formula  symmetry  method  Reuss bulk modulus KR at 300 K (r2SCAN) [GPa]
barium copper sulfide fluoride  P4/nmm  r²SCAN, Reuss's bound at 300 K  60.7
LiYS2  R-3m  r²SCAN+rVV10, Reuss's bound at 300 K  47.5
α-sodium metaaluminate  -  r²SCAN, Reuss's bound at 300 K  139.3
stannite CdCu2SiTe4  I-42m  r²SCAN+rVV10, Reuss's bound at 300 K  54.6
CdAsP  I212121  r²SCAN, Reuss's bound at 300 K  44.3
cubic BiAuCa  -  r²SCAN, Reuss's bound at 300 K  53.9
Zr3NbC4  R-3m  r²SCAN, Reuss's bound at 300 K  242.2